crystal & system & method & remark & result \\
\hline
PH3 adsorbed on Ir(111) & - & r2SCAN+rVV10//rev-vdW-DF2 & the same calculation in rev-vdW-DF2 missed its lab check; some starts fell apart, so it may be short-lived & ΔE$_{ads}$ (negative for stable adsorption) -2.20 eV \\
non-crystalline SiCN hydrogenated to 39 at.% H (cell formula Si$_{36}$N$_{22}$C$_{28}$H$_{54}$) & reaction Si-H + H2O → Si-OH + H2 of one molecule with one Si-H bond, at one 1.5 Å bond picked for a low transition state, with the attacked Si bonded to 1 H, 1 N and 2 C, and the leaving H to 1 Si, in the product & r2SCAN+rVV10 & the glass is a bond-switching model & net atomic charge on the attacked Si (Bader) 2.99 e; q$_{Bader}$(O of the molecule) -1.45 e \\
180° domain wall on the (100) plane of Pca2_1 Hf$_{0.5}$Zr$_{0.5}$O$_2$ & with the tetragonal pattern kept and the polar layers shifted by half a cell, cations ordered in planes that alternate along c, at -3% biaxial strain across the polar axis & LDA on r2SCAN+rVV10 geometries & not checked against measurements & domain wall energy 469.5 mJ/m²; domain-wall migration barrier for a one-step shift of the whole wall, with O staying in its cation tetrahedron 17.7 mJ/m² \\
dissociation of adsorbed HBr into adsorbed Br and H on the Al-terminated γ-TiAl(110) surface & - & harmonic transition-state theory on r2SCAN+rVV10//rev-vdW-DF2 & the same calculation in rev-vdW-DF2 missed its lab check on barriers; the slab's lower magnetic state isn't used & log10 k$_{fwd}$ (s⁻¹) at 200 °C 12.1; log10 k$_{fwd}$ (s⁻¹) at 300 °C 12.1; log10 k$_{fwd}$ (s⁻¹) at 400 °C 12.0; log10 of the reverse rate constant in s⁻¹ at 300 °C, per site at unit coverages -2.9; log10 of the probability of reaction per surface impingement from the gas at 300 °C -0.3 \\
fluorine interstitial defect in a-In-Zn-O, In/Zn = 1/2 & charge: -1, species: fluoride, F neighbors: Zn 2.02 Å, Zn 2.13 Å, Zn 2.48 Å & DFT (r2SCAN) & a learned potential made the glass & highest harmonic LVM wavenumber of the defect in a rigid host 324 cm⁻¹; Bader charge on that F atom -0.81 e \\
rock-salt-structured MgO with Mg-site Be substitution (2 in 16 f.u.) & one quasi-random cell, stress-free, space group Cm, pseudocubic axes a ≤ b ≤ c, single domain at 0 K and fixed strain & DFT (PBEsol) & the same calculation in r2SCAN+rVV10 missed its lab check; r2SCAN+rVV10 misses the rise in permittivity seen in real (Be,Mg)O films & ⟨ε$_s$⟩ 10.3; static dielectric constant ε$_0$ in the a direction 10.1; b-axis static k value 10.1; c-axis static dielectric constant 10.9 \\
gas-phase reaction InH2(NEtMe) → InH + HNEtMe & - & ωB97M-V//PBE0-D3(BJ) & not checked against measurements & reaction enthalpy ΔH$_r$ at T = 298 K 23.5 kJ/mol; Gibbs free energy change of the reaction at 298 K and 1 bar -20 kJ/mol; Gibbs free energy change of the reaction at 500 K and 1 bar -49 kJ/mol; Gibbs free energy change of the reaction at 700 K and 1 bar -77 kJ/mol \\
zincblende BAs & interstitial fluorine atom ($\mathrm{F_{i}}$), using elemental reference phases for the atomic chemical potentials & r2SCAN with HSE06 band edges & a lower state may be missing; not checked against measurements & formation energy (E$_F$ = E$_g$/2) 0.93 eV; energetically most favorable charge state, Fermi level halfway between VBM and CBM 0.00 e \\
the gas-phase dissociative electron attachment e⁻ + Ti(NEtMe) → Ti⁻ + NEtMe & - & ωB97M-V//ωB97X-D3(BJ) & not checked against measurements; a ground state's spin is unsure & 0 K thermochemical limit for the reaction 2.60 eV \\
elementary step Mo(CH$_2$CHCH$_2$)$_4$* + * → Mo(CH$_2$CHCH$_2$)$_3$(CH$_2$CHCH)* + H* on Mo(110) & - & optB88-vdW//rev-vdW-DF2 & the same calculation in rev-vdW-DF2 missed its lab check; the barrier may be too low, as DFT didn't follow the whole path & forward activation barrier from the adsorbed reactant 0.61 eV; transition-state energy relative to the gas-phase reactant -1.55 eV \\
OH- and H-covered GaAs(110), each outermost Ga bearing one OH and each outermost As one H & reaction O-H* + Hf(NMe2)4 → O-Hf(NMe2)3* + HNMe2 (first ligand exchange), 1.35 nm² simulation cell & rev-vdW-DF2//r2SCAN+rVV10 & r2SCAN+rVV10 missed its lab check on barriers; a barrierless path may exist; a lower path may exist & barrier height referenced to the adsorbed state 0.01 eV; energy of the transition state above the separated reactants -1.05 eV; reverse barrier from the adsorbed products 0.76 eV; overall energy barrier including desorption (largest rise from any state to a later one) 0.59 eV \\
the reaction SiCl* → Cl* + Si* on W(110) & - & RPBE//rev-vdW-DF2 & not checked against measurements & reaction energy E$_{rxn}$, non-interacting separate adsorbates -0.33 eV \\